Simulation summary

1. marcasite-type RuN2, B atom occupying a N lattice site, 1 in 16: PBEsol substitution energy 0.32 eV
2. VTe4 in Cccm, neutral Te vacancy, 30-atom cell: PBEsol calculated gap between filled and empty levels 0.000 eV
3. tetragonal NbVMn2(110) slab in P4/mmm, 8.3 Å film: r2SCAN (remark: doubtful) surface energy 1.99 J/m2
4. hexagonal BaMg6Ga4 in P-6m2, neutral vacant Mg site (11-fold site), 33-atom cell, from the pure elements: SCAN+rVV10 (remark: doubtful: it includes the strain energy of another functional's geometry) formation energy 1.34 eV
5. rhombohedral Ti3Ni4 in R-3, Sc atom occupying a Ni lattice site (14-fold site), 1 in 16: r2SCAN density of states within about 0.4 eV of the Fermi level 0.935 states/eV per atom
6. trigonal LaAuZnAs2(11-20) slab in P3m1, 8.6 Å film: HSE06 electron affinity 3.03 eV
7. orthorhombic Sc2Co3Au4 in Fmmm: PBEsol formation energy -0.41 eV/atom
8. tetragonal RhPdBi4 in P4/mmm: PET-MAD-S 1.6 (machine-learned potential) bulk modulus 77 GPa
9. tetragonal La8Ge5Sb in I-4, neutral vacant La site (9-fold site), 28-atom cell: PBEsol (remark: doubtful) density of states within about 0.4 eV of the Fermi level 0.655 states/eV per atom
10. ZrAuZn2, (110) film, about 9 Å thick, with Ag for the outermost Zn: HSE06 calculated band gap 0.00 eV
11. Hf3ZrSe3Te5 in P3m1, Bi substituting for Te (site 1 of 5), 1 in 20: optB88-vdW (remark: doubtful: it includes the strain energy of another functional's geometry) substitution energy 1.58 eV
12. orthorhombic Co2InSn2Pb in Cmmm: SevenNet-l3i5 (machine-learned potential) formation energy 0.01 eV/atom